Crystal & Space group & Case & Method & Result \\
\hline
ruthenium & #194 & C-H pair (interstitial C and interstitial H), supercell: 96 sites, separation: 2.74 Å, shared host neighbors: 2, Ru neighbors: 6 for C, 6 for H & DFT-r2SCAN & relaxation volume difference ΔΩ_rel (pair minus sum of isolated defects) -0.1 Å3; maximum host-atom displacement 0.11 Å; Bader charge on C -0.84 e; minimum C-Ru distance 1.99 Å; Bader charge on H -0.20 e; minimum H-Ru distance 1.91 Å \\
copper & #225 & Ir-C pair (Ir on Cu's site and interstitial C), 1.89 Å pair in a 108-site cell, 4 host atoms common to both first shells, C–Cu coordination number 5 & DFT-r2SCAN & relaxation volume difference ΔΩ_rel (pair minus sum of isolated defects) 0.6 Å3; maximum host-atom displacement 0.16 Å; Bader charge on Ir -0.38 e; minimum Ir-Cu distance 2.53 Å; offset Δr(Ir) from the lattice site 0.10 Å; Bader charge on C -0.84 e \\
molybdenum & #229 & F-S pair (F off-centre on a vacant Mo site and S on Mo's site), 108-site cell, d_pair = 2.60 Å, site-to-site distance 3.15 Å, no host neighbors in common, CN(F–Mo) = 4 & DFT-r2SCAN & relaxation volume difference ΔΩ_rel (pair minus sum of isolated defects) 3.3 Å3; maximum host-atom displacement 0.10 Å; Bader charge on F -0.80 e; minimum F-Mo distance 2.29 Å; offset Δr(F) from the lattice site 1.32 Å; Bader charge on S -1.01 e \\